interstitial O near the interface of amorphous SiO2 on amorphous InGaZnO4, 1.8 Å into the amorphous SiO2 from interface 1, bonded to 2 Si at charge +2, bonded to 2 Si at charge -2 by TASK (remark: one site in one model; includes a wider rearrangement of the stack; the defect moves or rebonds away from this site; not converged with the cell's size; an unsure charge correction; its depth differs with its charge; the same calculation in HSE06 missed its lab check) => (+2/0) charge transition level above the VBM of amorphous InGaZnO₄ 0.15 eV